Calculated properties

Crystal & Space group & Functional & Result \\
\hline
triclinic C$_{2}$H$_{9}$N$_{5}$O$_{7}$ & P$\bar{1}$ & r²SCAN+rVV10 & N 2p orbital occupancy per atom 2.8; occupied N 2p band centre relative to the VBM -7.44 eV \\
CsYZn2Cl8 & R-3 & r²SCAN+rVV10 & nearest-neighbour bond length d(Zn–Cl) 2.18 Å; nearest-neighbour bond length d(Y–Cl) 2.64 Å; nearest-neighbour bond length d(Cs–Cl) 3.68 Å \\
monoclinic lanthanum osmium rhodium chloride (La$_{4}$OsRhCl$_{2}$) & P2/m & r²SCAN+rVV10 & nearest-neighbour bond length d(La–Os) 2.80 Å; nearest-neighbour bond length d(La–Rh) 2.86 Å; nearest-neighbour bond length d(La–Cl) 3.21 Å \\
NbAu2Zn & P4/mmm & DFT (r2SCAN) & bulk modulus B 160 GPa \\
monoclinic Mg$_{2}$RhSn$_{2}$ intermetallic & C2/m & DFT (r2SCAN) & Rh 4d PDOS at E$_{F}$ (states/eV/Rh atom) 0.42; Sn 5s PDOS at E$_{F}$ (states/eV/Sn atom) 0.040; Sn 5p PDOS at E$_{F}$ (states/eV/Sn atom) 0.48 \\
rhombohedral CrC$_{3}$N$_{3}$H$_{6}$S$_{6}$ & R$\bar{3}$ & r²SCAN+rVV10 & theoretical minimum vertical gap between the valence and conduction bands 2.41 eV \\
monoclinic FrNH$_{2}$ & P2$_{1}$/m & DFT (r2SCAN) & V$_{zz}$(H) 3.82 ×10²¹ V/m²; η$_{Q}$(H) 0.12; absolute value of eQV_zz/h at the hydrogen nucleus 0.264 MHz; highest zero-field quadrupole resonance frequency of the H nuclei 0.206 MHz \\
orthorhombic Ti$_{2}$NbMo$_{3}$ intermetallic & Cmmm & DFT (r2SCAN) & mean atoms-in-molecules (AIM) charge on Ti 1.12 e; mean atoms-in-molecules (AIM) charge on Nb 0.44 e; mean atoms-in-molecules (AIM) charge on Mo -0.89 e \\
orthorhombic barium gold silicide (Ba$_{2}$AuSi) & Cmcm & DFT (r2SCAN) & absorption cross section per unit volume of a small sphere in water from 400 to 700 nm 24 μm²/μm³; absorption cross section per unit volume of a small sphere in water from 700 to 1350 nm 10 μm²/μm³ \\
rhombohedral radium tantalum oxide (Ra$_{3}$Ta$_{2}$O$_{8}$) & R$\bar{3}$m & DFT (r2SCAN) & m$_{n}$* parallel to the (001) plane 0.35 m0; conduction-band effective mass along c 0.49 m0 \\
cubic barium zinc protactinium oxide (Ba$_{2}$ZnPaO$_{6}$) & Fm$\bar{3}$m & DFT (r2SCAN) & saturation magnetization 0.076 T; spin polarization at E$_{F}$ -46 % \\
cubic cesium sodium actinium iodide (Cs$_{2}$NaAcI$_{6}$) & Fm$\bar{3}$m & r²SCAN+rVV10 & energy separation between the two highest valence bands 0.00 eV \\
tetragonal Mg$_{2}$NiCu$_{5}$ intermetallic & P4/mmm & DFT (r2SCAN) & Im ε$_{inter}$ at ħω = 3 eV 7.0; Im ε$_{inter}$ at ħω = 5 eV 5.7 \\
rhombohedral Nb$_{3}$AsP$_{6}$O$_{24}$ & R3 & DFT (r2SCAN) & modulus of rigidity 33.3 GPa; Young's modulus 82.5 GPa; Poisson's ratio 0.24; mass per unit volume 3.17 g/cm3; bulk modulus 52.0 GPa; A$_{U}$ 0.73 \\
triclinic NaH$_{2}$As$_{3}$O$_{9}$ & P$\bar{1}$ & DFT (r2SCAN) & modulus of rigidity 27.1 GPa; Young's modulus 67.0 GPa; Poisson's ratio 0.24; mass per unit volume 3.75 g/cm3; bulk modulus 40.1 GPa; A$_{U}$ 1.9 \\
CuGe & P63/mmc & DFT (r2SCAN) & V$_{zz}$(Cu) -2.81 ×10²¹ V/m²; η$_{Q}$(Cu) 0.00; absolute value of eQV_zz/h at the copper nucleus 15.0 MHz; highest zero-field quadrupole resonance frequency of the Cu nuclei 7.48 MHz; V$_{zz}$(Ge) 4.45 ×10²¹ V/m²; η$_{Q}$(Ge) 0.00 \\
trigonal YCsGeCl$_{6}$ & P312 & r²SCAN+rVV10 & mean atoms-in-molecules (AIM) charge on Cs 0.90 e; mean atoms-in-molecules (AIM) charge on Y 2.18 e; mean atoms-in-molecules (AIM) charge on Ge 1.20 e; mean atoms-in-molecules (AIM) charge on Cl -0.71 e \\
monoclinic potassium iron plutonium oxide (K$_{2}$FePu$_{3}$O$_{12}$) & C2/m & r²SCAN shifted to the HSE06 gap & static refractive index n(0) 2.30; ε$_{∞}$ 5.28; real refractive index (589 nm) 2.90; long-wavelength birefringence 0.166; refractive-index anisotropy at 589 nm 0.796; E$_{onset}$ (direct absorption, α = 1/μm) 2.08 eV \\
tetragonal Pt$_{4}$La$_{2}$As$_{3}$P & P$\bar{4}$m2 & DFT (r2SCAN) & La 5d PDOS at E$_{F}$ (states/eV/La atom) 0.23; La 4f PDOS at E$_{F}$ (states/eV/La atom) 0.068; Pt 5d PDOS at E$_{F}$ (states/eV/Pt atom) 0.22; As 4s PDOS at E$_{F}$ (states/eV/As atom) 0.026; As 4p PDOS at E$_{F}$ (states/eV/As atom) 0.23; P 3p PDOS at E$_{F}$ (states/eV/P atom) 0.18 \\
monoclinic Ba$_{2}$VO$_{7}$P & Cm & DFT (r2SCAN) & volume 17.5 Å3/atom \\
orthorhombic potassium calcium indium antimonide (K$_{2}$CaInSb$_{2}$) & Ibam & r²SCAN+rVV10 & plasma frequency 2.04 eV; rms band velocity at the Fermi level 5.13 ×10⁵ m/s; ρλ 61.8 ×10⁻¹⁶ Ω m²; smallest principal plasma frequency 0.62 eV; highest plasma frequency ω$_{p}$ in any direction 2.94 eV; resistivity scaling figure of merit ρλ for the best axis 31.8 ×10⁻¹⁶ Ω m² \\
CaPdZn2Si & Imm2 & DFT (r2SCAN) & real relative permittivity (n² − k²) at 633 nm -10; ε$_{2}$ at 633 nm 14 \\
tetragonal palladium tin bismuth phosphide (Pd$_{7}$SnBi$_{2}$P$_{2}$) & I4/mmm & hybrid DFT (HSE06) & theoretical band gap E$_{g}$ 0.00 eV \\
trigonal SrAu$_{8}$Bi$_{3}$ intermetallic & P3m1 & DFT (r2SCAN) & DOS at the Fermi level (SOC included) 0.27 per eV per atom \\